| Crystal | Symmetry | System | Functional | Remark | Result |
|---|---|---|---|---|---|
| MgAl2Se4 (magnesium aluminum selenide) | I-4 | - | DFT (LDA) | - | theoretical band gap 2.60 eV |
| Sc-Ru-Zn compound ScRuZn5 | P4/mmm | +2.4% biaxial strain in the (001) plane | MACE-MPA-0 (machine-learned potential) | doubtful: it relaxed to a cell whose proportions differ from the given one's by over 8% | volume 17.5 Å³/atom |